ordered YSi$_{1.5}$Ge$_{1.5}$ (space group C2/m), SL with (m, n) = (2, 2) by N12 => E$_{f}$ -0.5 eV/atom